Calculated properties

We ran HSE on Ag4Al7 (C2/m) and found that its calculated band gap is 0.00 eV.
When a Pt5Au(110) slab (P4/mmm) (9.9-Å-thick slab) is calculated with GGA-PBEsol, the calculated band gap is 0.00 eV.
We ran GGA-PBEsol on InGa2AlAs4 (I-4) and found that its calculated band gap is 0.55 eV.
When the (11-20) surface of La3Bi2Te (P-3m1) (4.6 Å film) is calculated with HSE, the calculated band gap is 0.00 eV.
When Bi2Te3 (Pnma) is calculated with r2SCANh, the calculated band gap is 1.16 eV. In experiments on Bi2Te3 (R-3m), the band gap is 0.13 eV (298 K).
When an isolated sheet of Na2HfI6 (R-3) (3L) is calculated with HSE06+D3, the calculated band gap is 3.31 eV.
When Fe4RhPt (P2/m) is calculated with GGA-PBEsol, the calculated band gap is 0.00 eV.
When the (101) surface of W4Rh5Zn (P4/mmm) (5.4 Å film) is calculated with r²SCAN, the calculated band gap is 0.00 eV.
We ran HSEsol on Al2SSe2 (Cm) and found that its calculated band gap is 3.16 eV.
We ran HSEsol on the (11-20) surface of RbK5As2 (P3m1) (14.4 Å film) and found that its calculated band gap is 0.33 eV.
When a sheet of InBi2Se4 (R-3m) (1 layer) is calculated with r2SCAN+D4+SOC, the calculated band gap is 0.00 eV.
We ran HSE on the (101) surface of NaTlO2 (I41/amd) (8.5 Å film) and found that its calculated band gap is 2.26 eV.
We ran HSE on Sr4AsP3F4 (Cm) and found that its calculated band gap is 0.00 eV.
When the (100) surface of VIr5 (Cmmm) (3.8 Å film) is calculated with vdW-DF-C09, the calculated band gap is 0.00 eV.
When a HfTaGe(001) slab (P4/nmm) (7.4-Å-thick slab) is calculated with HSE, the calculated band gap is 0.00 eV.
We ran r²SCAN on a (111) thin film of La6In2N (ca. 12 Å thick, in the ordered crystal's own setting, outermost In sites occupied by Fe) and found that its calculated band gap is 0.00 eV.